Simulation summary

[r2SCAN+rVV10] ZnAlSbTe (space group R3m, #160): bulk elastic modulus = 55 GPa